Simulation summary

DFT (LDA) run on C3H5N3O8 in Cmc21 (remark: doubtful) finished: hole effective mass (harmonic mean over directions) = 7.526 m_0
SCAN run on LiNO3 in R-3c, +1.5% uniaxial strain along [1-100] (remark: doubtful) finished: hole effective mass (harmonic mean over directions) = 3.608 m_0
rev-vdW-DF2 run on Sb2Si3S9 in P63/m, +1% biaxial strain in the (0001) plane finished: hole effective mass (harmonic mean over directions) = 2.052 m_0, E(ε) − E(0) = 0.760 meV per atom, mean in-plane stress (negative in compression) = 0.498 GPa
rev-vdW-DF2 run on ZrHf4S10 in C2/m, +1.5% shear strain between [010] and [001] finished: hole effective mass (harmonic mean over directions) = 0.708 m_0, E(ε) − E(0) = 0.805 meV per atom, tangential stress = 0.783 GPa
DFT-r2SCAN run on AlAgSeSO8 in C2/m, C2/m order with 100% unlike pairs (remark: doubtful) finished: hole effective mass (harmonic mean over directions) = 5.927 m_0
TM run on SiO2 in P6322, -3% uniaxial strain along [1-100], other dimensions held (remark: doubtful) finished: hole effective mass (harmonic mean over directions) = 1.936 m_0
rev-vdW-DF2 run on SnO in Pmn21 finished: hole effective mass (harmonic mean over directions) = 0.884 m_0
DFT-r2SCAN run on C6H22Br4N2Sn in P-1 finished: hole effective mass (harmonic mean over directions) = 2.919 m_0
DFT-r2SCAN run on PbLa2CaO6 in R-3 finished: hole effective mass (harmonic mean over directions) = 1.255 m_0, Voigt–Reuss–Hill shear modulus = 47.75 GPa, polycrystalline Young's modulus (Hill) = 121.2 GPa, stiffness matrix element C11 = 197.2 GPa, stiffness matrix element C12 = 89.26 GPa
AM05 run on BaIn2CaCl6 in R3, on the lattice of CaIn2PbCl6 finished: hole effective mass (harmonic mean over directions) = 3.140 m_0
rVV10 run on C20H28S4 in P-1 (remark: doubtful: the cell isn't fully relaxed) finished: hole effective mass (harmonic mean over directions) = 1.564 m_0
GLLB-SC run on MoWS3Te, freestanding sheet, +0.8% biaxial strain in its plane finished: hole effective mass (harmonic mean over directions) = 2.374 m_0
TASK run on Se in C2221, -2% uniaxial strain along [010] finished: hole effective mass (harmonic mean over directions) = 0.886 m_0; vs lab value: unstrained Se (trigonal, P3121): hole mass = 1.4 m_e (density-of-states)
DFT-r2SCAN run on InAl3Ba2O8 in P3 (remark: doubtful) finished: hole effective mass (harmonic mean over directions) = 2.985 m_0
DFT-PBEsol run on Pb2ZrO2Se2 in I4/mmm, +3% uniaxial strain along [110], other dimensions held finished: hole effective mass (harmonic mean over directions) = 0.273 m_0, E(ε) − E(0) = 12.25 meV per atom, uniaxial stress (tension positive) = 6.310 GPa
PBEsol+D3 run on C4H15B11Br6Sn in P-1 (remark: doubtful) finished: hole effective mass (harmonic mean over directions) = 2.889 m_0